First-principles data

crystal & case & theory & remark & segregation energy from the sixth atomic layer to the second atomic layer (negative if favourable) [eV] & segregation energy from the sixth atomic layer to the fourth atomic layer (negative if favourable) [eV] \\
\hline
H-covered 4H-SiC(0001) & neutral B atom on C's site, 0.98 nm² cell & rev-vdW-DF2//r2SCAN+rVV10 & r2SCAN+rVV10 missed its lab check & -0.02 & 0.05 \\
H-terminated GaN(0001) & neutral O atom on N's site, θ(H) = 3/4, in-plane cell area 1.05 nm² & rev-vdW-DF2//r2SCAN+rVV10 & r2SCAN+rVV10 missed its lab check; the polar slab has an unscreened field; the reference has a trapped carrier, so it depends on that one's depth & -0.89 & -0.32 \\